DFT results

DFT-r2SCAN run on Bi-I finished: density = 9.43 g/cm³, cohesive energy = 2.28 eV/atom, states at Fermi level = 0.088 per eV per atom; vs experiment: density = 9.8 g/cm³ (native bismuth), cohesive energy = 2.18 eV per atom (rhombohedral)
r²SCAN+U run on Magnéli phase V9O17 finished: density = 4.65 g/cm³, energy above competing phases = 3 meV/atom
r²SCAN+rVV10 run on Tb3InS (space group No. 62) finished: density = 7.97 g/cm³, energy above competing phases = 8 meV/atom, states at Fermi level = 0.45 per eV per atom
PBE0 run on ZnTi8Sn7F48 (space group Fm-3m) finished: density = 3.01 g/cm³, energy above competing phases = 28 meV/atom
r²SCAN+rVV10 run on HgTi6N4 (space group No. 63) finished: density = 7.02 g/cm³, energy above competing phases = 73 meV/atom, cohesive energy = 6.02 eV/atom, states at Fermi level = 0.37 per eV per atom
r²SCAN+rVV10 run on BaBiO2Cl (space group Cmcm) finished: density = 6.39 g/cm³, energy above competing phases = -62 meV/atom, cohesive energy = 4.66 eV/atom
r²SCAN+rVV10 run on Pd3Se2 (space group No. 155) finished: density = 8.52 g/cm³, energy above competing phases = 26 meV/atom, cohesive energy = 4.05 eV/atom, states at Fermi level = 0.37 per eV per atom
DFT-r2SCAN run on CaAl2S4 (space group No. 74) finished: density = 2.59 g/cm³, energy above competing phases = 191 meV/atom, cohesive energy = 4.46 eV/atom
DFT-PBEsol run on B2 YZn finished: density = 5.87 g/cm³, energy above competing phases = -22 meV/atom, states at Fermi level = 1.37 per eV per atom
DFT-r2SCAN run on Hg2Cd (space group No. 139) finished: density = 11.92 g/cm³, energy above competing phases = 8 meV/atom, cohesive energy = 0.66 eV/atom, states at Fermi level = 0.28 per eV per atom
DFT-r2SCAN run on CaPd4Ga6 (space group No. 187) finished: density = 7.86 g/cm³, energy above competing phases = 54 meV/atom, cohesive energy = 3.83 eV/atom, states at Fermi level = 0.31 per eV per atom
DFT-r2SCAN run on Y3Zr2N4 (space group No. 164), non-spin-polarized finished: density = 6.12 g/cm³, cohesive energy = 6.48 eV/atom, states at Fermi level = 0.475 per eV per atom
DFT-r2SCAN run on Pb15Zr16OsO48 (space group No. 1) finished: density = 7.86 g/cm³, energy above competing phases = 71 meV/atom, cohesive energy = 6.14 eV/atom
r²SCAN+rVV10 run on SrMnSbF (space group No. 129) finished: density = 5.42 g/cm³, energy above competing phases = -54 meV/atom, cohesive energy = 4.35 eV/atom
DFT-r2SCAN run on Na2MgSn (space group No. 194) finished: density = 2.85 g/cm³, energy above competing phases = -39 meV/atom, cohesive energy = 2.07 eV/atom
r²SCAN+rVV10 run on ErBiCl6 (space group No. 38) finished: density = 5.09 g/cm³, energy above competing phases = 5 meV/atom
DFT-r2SCAN run on Na2BeB2O5 (space group No. 15) finished: density = 2.53 g/cm³, energy above competing phases = -14 meV/atom, cohesive energy = 5.81 eV/atom
r²SCAN+rVV10 run on Sc3PbC (space group Pm-3m) finished: density = 6.31 g/cm³, energy above competing phases = -55 meV/atom, cohesive energy = 5.53 eV/atom, states at Fermi level = 0.51 per eV per atom
DFT-r2SCAN run on Ti2IrGa3 (space group No. 194), non-spin-polarized finished: density = 9.12 g/cm³, cohesive energy = 4.74 eV/atom, states at Fermi level = 1.005 per eV per atom
DFT-r2SCAN run on Ti6CN2 (space group No. 12) finished: density = 4.78 g/cm³, energy above competing phases = 34 meV/atom, cohesive energy = 6.23 eV/atom, states at Fermi level = 0.82 per eV per atom
DFT-r2SCAN run on Ga11Si36BC36N12 (space group No. 8) finished: density = 3.97 g/cm³, energy above competing phases = 65 meV/atom, cohesive energy = 5.98 eV/atom
DFT-r2SCAN run on NdTh2Pd2Si4 (space group C2/m) finished: density = 8.17 g/cm³, energy above competing phases = 3 meV/atom, states at Fermi level = 0.45 per eV per atom
DFT-r2SCAN run on MgV4Ru5 (space group No. 123) finished: density = 8.89 g/cm³, energy above competing phases = 7 meV/atom, cohesive energy = 5.53 eV/atom, states at Fermi level = 0.74 per eV per atom
r²SCAN+rVV10 run on NaReO4 (space group No. 88) finished: density = 5.68 g/cm³, energy above competing phases = -192 meV/atom, cohesive energy = 5.42 eV/atom; vs experiment: density = 5.39 g/cm³ (298 K)
r²SCAN+rVV10 run on KCd(OCN)3 (space group Pnma) finished: density = 2.81 g/cm³, energy above competing phases = 77 meV/atom, cohesive energy = 5.22 eV/atom; vs experiment: density = 2.65 g/cm³
DFT-r2SCAN run on Fe8Co2Ga (space group C2/m) finished: density = 8.13 g/cm³, energy above competing phases = 45 meV/atom, cohesive energy = 4.60 eV/atom, states at Fermi level = 0.45 per eV per atom
DFT-r2SCAN run on ZrCl (space group No. 166), non-spin-polarized finished: density = 4.47 g/cm³, cohesive energy = 5.01 eV/atom, states at Fermi level = 0.215 per eV per atom
DFT-r2SCAN run on Mn2V3O8 (space group No. 12) finished: density = 4.68 g/cm³, energy above competing phases = 37 meV/atom, cohesive energy = 5.75 eV/atom
DFT-r2SCAN run on FeAs2O6 (space group No. 162) finished: density = 5.51 g/cm³, energy above competing phases = 37 meV/atom, cohesive energy = 4.40 eV/atom
DFT-r2SCAN run on CuPt5Se8 (space group F-43m) finished: density = 9.57 g/cm³, energy above competing phases = 69 meV/atom, cohesive energy = 4.10 eV/atom, states at Fermi level = 0.37 per eV per atom
MS2 run on Li9Sc26Ru18 (space group No. 99) finished: density = 5.14 g/cm³, states at Fermi level = 0.55 per eV per atom
DFT-r2SCAN run on Th2Co2Tl (space group No. 65) finished: density = 12.07 g/cm³, energy above competing phases = -12 meV/atom, cohesive energy = 4.89 eV/atom, states at Fermi level = 0.68 per eV per atom